First-principles data

r2SCAN molecular dynamics gives a recoiling Al atom in AlF₃ (α-AlF₃, CN = 6 (F), 176 atoms, 0 K, knock-on ~3° from [112̄0], 38° from the closest bond, miss distance 0.2 Å to the Al atom 4.8 Å in front, one MD run with 61.6 eV PKA energy) a time of maximum E_pot of 76.3 fs, a PKA displacement at the potential energy maximum of 2.84 angstrom, a d_min(Al–Al) reached in the cell of 2.04 angstrom, a closest approach between any aluminum atom and any fluorine atom in the cell of 1.11 angstrom and a d_min(F–F) reached in the cell of 1.45 angstrom.